* Au2CdSiTe4 (I-42m): HSE06+D3 volume per atom 29.3 Å^3/atom
* BiAl5Ga4Sb6As2 (P1): r2SCANh magnetic moment 0.00 μ_B/atom
* Zn2Ag7Pd2Ru4Ge2Si (P4/mmm): DFT-PBEsol shear modulus μ 61 GPa, modulus of elasticity 162 GPa
* ZnAg2SiTe4 (I-42m), temperature: 300: DFT (r2SCAN) lattice thermal conductivity along the most conductive direction at 300 K (BTE, r2SCAN) 1.58 W/mK, direction-averaged phonon thermal conductivity of the isotopically pure crystal at 300 K from the Boltzmann transport equation with r2SCAN 1.44 W/mK, fractional four-phonon contribution to the inverse lifetime of heat-carrying phonons at 300 K from Boltzmann transport theory at the r2SCAN level 21.6 %, thermal-conductivity-weighted median phonon mean free path at 300 K from r2SCAN BTE calculations 33.9 nm, r2SCAN phonon thermal conductivity in the a direction at 300 K from Boltzmann transport theory 1.58 W/mK, r2SCAN lattice thermal conductivity κ_L in the b direction at 300 K from the phonon Boltzmann equation 1.58 W/mK
* Hg3Au2 (P4132), (100) surface: DFT (r2SCAN) (remark: perhaps lowered by a distortion) surface energy γ 0.21 J m⁻²
* Ca2N (R-3m): DFT (r2SCAN) magnetic moment 0.00 μ_B/atom
* AlInZnO4 (Cmcm): DFT (r2SCAN) r2SCAN phonon thermal conductivity in the a direction at 300 K from Boltzmann transport theory 14.29 W/mK, r2SCAN lattice thermal conductivity κ_L in the b direction at 300 K from the phonon Boltzmann equation 16.20 W/mK, c-axis lattice thermal conductivity at 300 K from the Boltzmann transport equation with r2SCAN 20.78 W/mK, thermal-conductivity-weighted median phonon mean free path at 300 K from r2SCAN BTE calculations 117.9 nm, direction-averaged phonon thermal conductivity of the isotopically pure crystal at 300 K from the Boltzmann transport equation with r2SCAN 17.36 W/mK, fractional four-phonon contribution to the inverse lifetime of heat-carrying phonons at 300 K from Boltzmann transport theory at the r2SCAN level 8.0 %
* Ag3LiSi2O6 (P21): hybrid DFT (HSE06) calculated E_g^dir 2.53 eV
* L12 Ni3Fe (Pm-3m), j: 0.3, double counting: fixed, bands: r2scan, kelvin: 600: r2SCAN+DMFT at 600 K with J = 0.3 eV and a fixed double counting (remark: with mostly assumed scattering) electronic thermal conductivity κ_e in the paramagnetic state at 600 K from DMFT 44.0 W/mK
* TiP2O7 (Pc), gap: HSE06, wavelength: 589, thickness: 500: r2SCAN+rVV10 with independent particles and HSE06's gap, at 589 nm refractive index n at 589 nm (below the direct band gap) 1.71, refractive-index anisotropy Δn at 589 nm (when below the direct energy gap) 0.166
* Al3Si2 (Pmma), (011) surface: DFT-PBEsol surface energy γ 1.09 J m⁻²
* Bi3AgO6 (P21/c), (011) surface: DFT (r2SCAN) E_vac − E_VBM 5.48 eV
* Mg9ScN2 (R3m): DFT-PBEsol crystal density 2.16 g/cm^3, decomposition energy ΔE_d (compound minus competing phases) 32 meV per atom, total DOS at the Fermi energy 0.27 per eV per atom
* Be2Si3CN4 (C2): hybrid DFT (HSE06) magnetic moment 0.00 μ_B/atom
* NbI4 (Cmc21): r2SCAN+D4 magnetic moment 0.00 μ_B/atom
* Ge5P12Se5 (Pm): vdW-DF-cx crystal density 4.19 g/cm^3, decomposition energy ΔE_d (compound minus competing phases) 17 meV per atom
* CaAl2Si2 (P-3m1): DFT (r2SCAN) crystal density 2.37 g/cm^3, decomposition energy ΔE_d (compound minus competing phases) -69 meV per atom, cohesive energy per atom 4.08 eV atom⁻¹, total DOS at the Fermi energy 0.09 per eV per atom
* Sb2S5 (Ama2): r2SCAN+rVV10 bulk modulus B 13 GPa
* Li2Ge2TeSe2 (R-3m): r2SCAN+rVV10 (remark: without LO-TO splitting) ω_max(Γ) 344 cm-1
* Pd5Tl2Se6 (P42/mnm), temperature: 300: DFT (r2SCAN) fractional four-phonon contribution to the inverse lifetime of heat-carrying phonons at 300 K from Boltzmann transport theory at the r2SCAN level 11.7 %, thermal-conductivity-weighted median phonon mean free path at 300 K from r2SCAN BTE calculations 15.1 nm
* ordered ZnSe0.875S0.125 (F-43m): r2SCANh static dielectric constant κ 9.0
* FeDy2B6 (Pmma): DFT (r2SCAN) (remark: 4f moments left out) magnetic moment 0.00 μ_B/atom
* MoO2F2 (R3c): DFT (r2SCAN) E_form -2.40 eV atom⁻¹; vs measured: MoO2F2 (phase not stated): formation enthalpy = -1200 kJ/mol (298 K)
* Ni2AlGe2 (P3m1): r2SCAN+rVV10 magnetic moment 0.00 μ_B/atom
* Ir2OsTi (P4/mmm), (212) surface: DFT (r2SCAN) surface energy γ 2.88 J m⁻²
* Cu2Te (P63/mmc): DFT (r2SCAN) magnetic moment 0.00 μ_B/atom
* SnSi (F-43m): HSE06 with spin-orbit coupling calculated E_g 0.99 eV
* CaFe2O4-type Gd2BaO4: DFT (r2SCAN) volume per atom 16.1 Å^3/atom
* Nb2TiSe (P4/nmm): DFT (r2SCAN) volume per atom 18.9 Å^3/atom
* SrO2 (Cmce), temperature: 600, bands: hse06, doping: 21: Boltzmann transport at a constant relaxation time (r2SCAN's bands fitted to HSE06's, with spin-orbit coupling) S (p-type, 10²¹ cm⁻³, 600 K, constant τ) 278 μV K⁻¹, hole conductivity effective mass at p = 10²¹ cm⁻³ and 600 K 3.09 m0, N_v*K* at 600 K for a hole density of 10²¹ cm⁻³ 5.1, p-type PF_max (600 K, τ = 10 fs) 70.5 μW/(cm K²), best-axis power factor S²σ at optimal hole doping at 600 K for a relaxation time of 10 fs 95.8 μW/(cm K²), p-type PF_best/PF_worst at 600 K and the optimal doping for the best axis 2.6
* SnZn2HgCs2Te6 (C2/c): hybrid DFT (HSE06) calculated E_g^dir 1.11 eV
* PbS (P4/ncc): optB86b-vdW crystal density 7.46 g/cm^3, decomposition energy ΔE_d (compound minus competing phases) 46 meV per atom; vs measured: PbS (rock salt, Fm-3m): density = 7.6 g/cm³ (300 K)